Simulation summary

According to HSE, Sr2TbPaS6 (space group P2_1/c, monoclinic) (remark: 4f levels left out) has a theoretical electronic band gap of 3.20 eV.